Calculated properties

Calculations on a surface Co atom (bonded to 9 Co, and to Cl of the adsorbate; 0.1 Å above the adsorbate-free surface's top heavy atom; one of 3 alike) beside adsorbed atomic Cl on bare Co(0001) (coverage 1.19 per nm²) with r²SCAN ΔSCF on r²SCAN+rVV10 geometries (remark: about the mean of a spin-split line) yield an E_B(Co 2p3/2) − E_B(substrate Co 2p3/2) of -0.17 eV, a Co 2p3/2 BE shift from the substrate line (initial-state part only) of -0.20 eV and a Co 2p3/2 XPS shift due to final-state effects, measured from the substrate's own peak of 0.03 eV. Calculations on a surface Co atom (bonded to 7 Si, and to I of the adsorbate; 0.5 Å below the adsorbate-free surface's top heavy atom; one of 3 alike) beside intact adsorbed SiI4 on adsorbate-free (111) surface of CoSi₂ with Si/Co/Si as its top three atomic layers (adsorbate coverage of 0.91 per nm²) with RPBE ΔSCF on r²SCAN+rVV10 geometries (remark: its lab check passed, but had no case like this; at best metastable, as a reacted form is lower) yield an E_B(Co 2p3/2) − E_B(substrate Co 2p3/2) of -0.27 eV. With RPBE ΔSCF on r²SCAN+rVV10 geometries, we obtain for a Co atom (bonded to 4 C, and to N and 2 Ta of the surface) of intact adsorbed CoCp2 on structurally distorted (100)-oriented cubic TaN with a bare surface (adsorbate coverage of 0.65 per nm²) (remark: not checked against measurements; the thin slab distorts; the surface is metastable, as it has a lower form; partly dissociated, with a bond stretched by over 18%; the slab is probably too thin, so it may be 0.4 eV off; less sure for a transition metal in a compound) a core-level Co 2p3/2 binding-energy shift (relative to Co bonded to 7 C in gaseous CoCp(CO)2, after adding the adsorbate-free surface's work function) of -5.12 eV. Calculations on a Co atom (in C11H10Co2O5; bonded to 5 C and Co, and to Ti of the surface) of the adsorbed product of the step CCTBA → CO* + C11H10Co2O5* (CCTBA dissociates at its Co-C bond) on TiN(100) (clean surface) (adsorbate coverage of 0.86 per nm²) with r²SCAN ΔSCF on r²SCAN+rVV10 geometries (remark: not checked against measurements; the product may have lower forms; less sure for a transition metal in a compound) yield a core-level Co 2p3/2 binding-energy shift (relative to Co bonded to 5 C and Co in gaseous CCTBA, after adding the adsorbate-free surface's work function) of -4.06 eV, an initial-state part of the Co 2p3/2 shift (relative to Co bonded to 5 C and Co in gaseous CCTBA, after adding the adsorbate-free surface's work function) of -2.28 eV and a final-state (screening) part of the Co 2p3/2 shift (relative to Co bonded to 5 C and Co in gaseous CCTBA, after adding the adsorbate-free surface's work function) of -1.78 eV.